Calculated properties

* Hf4RhPd [Cmmm, no. 65], (100) facet, 9.2 Å film: HSE (remark: doubtful: it includes the strain energy of another functional's geometry) surface formation energy 1.89 J/m^2
* ScPt2In, (110)-oriented slab, about 7 Å thick, with Al for the outermost In: DFT-LDA calculated bandgap 0.00 eV
* Ti4IrRh [P4/mmm, no. 123], (101) facet, 11.6 Å film: HSE (remark: doubtful: it includes the strain energy of another functional's geometry) surface formation energy 2.63 J/m^2
* CaMnFeSi2 [I-4m2], (100) surface, 5.8 Å film: HSE net spin moment 1.17 μB/atom
* Li2Co3NbO8 [P63mc], Ni substituting for Co, 1 in 6: GGA-PBEsol total magnetic moment per cell 1 μ_B, max. atomic spin moment m_s 0.821 μ_B
* LaCoC2 [Amm2], (010) surface, 11.3 Å film: DFT-LDA (remark: doubtful: it includes the strain energy of another functional's geometry) surface formation energy 2.08 J/m^2
* Pt6Al5In3Si [R3]: r²SCAN bulk modulus 156 GPa
* Ba3Nb2TiO9 [P-3m1, no. 164], neutral V_Nb, 30-atom cell, from the pure elements: PET-OMat-S (machine-learned potential) ΔE_f 4.25 eV
* Au2Cu8Ge [C2/m]: r²SCAN mean density of states in a window of roughly ±0.4 eV centred on E_F 0.305 states/eV per atom
* Y2Cu2Te [P-6m2, no. 187], Mn_Cu (site 2 of 2), 5.56% Mn: HISS mean density of states in a window of roughly ±0.4 eV centred on E_F 0.444 states/eV per atom, spin polarization around the Fermi energy -13.47 %, max. atomic spin moment m_s 4.439 μ_B
* Zr3Ti3GaSb2 [P-62m, no. 189], Bi_Sb, 1 in 6: HSE substitution energy 1.02 eV
* CaZn2Al2 [Cmme, no. 67], Tl_Al (5-fold site), 1 in 12: r2SCAN+SOC mean density of states in a window of roughly ±0.4 eV centred on E_F 0.319 states/eV per atom
* AgCuIn4 [Cccm, no. 66], Ni_Cu, 1 in 6: PET-OMat-S (machine-learned potential) substitution energy -0.25 eV
* HfTa2C2 [Immm]: GGA-PBEsol bulk modulus 231 GPa
* Ca6GeO8 [Fm-3m, no. 225], neutral Ge_Ca, 30-atom cell: HISS calculated largest energy gap near the Fermi level 3.311 eV, calculated occupied-unoccupied gap 3.311 eV
* Fe5Co7Pt2 [C2/m, no. 12], neutral Fe_Co (next to 6 Co, 7 Fe and 1 Pt), 28-atom cell, from the pure elements: GGA-PBEsol (remark: doubtful: it relaxed to a cell whose proportions differ from the given one's by over 8%) ΔE_f 0.08 eV